Computed values

Crystal  System  Theory  Remark  Result
pristine Mo(110)  surface Mo atom (bonded to 10 Mo, and to Sn of the adsorbate; level with the adsorbate-free surface's top heavy atom) beside reacted Sn(NMe2)4 (split into C4H12N2Sn (on Mo) and 2 × C2H6N (on Mo)), θ = 0.89 nm⁻²  PBEsol ΔSCF on r2SCAN+rVV10 geometries  its lab check passed, but had no case like this; other products may be lower  Mo 3d5/2 core-level binding energy relative to EF (calibrated against one experimental peak) 227.61 eV; Mo 3d5/2 binding energy shift relative to the substrate peak -0.29 eV
a-HfO2 with a surface OH coverage of 6.7 per nm²  H2 adsorbed on a full inhibitor layer of bis(dimethylamino)dimethylsilane (bound by SiMe2(NMe2)2 + H* → SiC4H12N* + C2H7N; 1.7 per nm²), 1.19 nm² of surface per supercell  r2SCAN+rVV10  one patch of a glass that a learned potential made  shortest H–H distance between the molecule and the surface 2.38 Å; net Bader charge of the adsorbed molecule 0.00 e
am-InGaZnO4  O atom (bonded to 1 Ga and 2 Zn at 1.79 to 1.93 Å), pristine, quenched model 5  HSE06 on r2SCAN geometries  such values missed their lab check; a learned potential made the glass  ¹⁷O quadrupolar coupling constant C_Q 4.22 MHz
α-Al2O3(0001) (initially bare) after replacement of 5.1 O/nm² with 2 F per O  removal of one surface atom as AlF3(g), periodic surface cell, 1.37 nm² in area  HSE06//r2SCAN+rVV10  not checked against measurements; an upper bound  E_rem, lowest value among the sites found, any ligands sourced from the surface 3.36 eV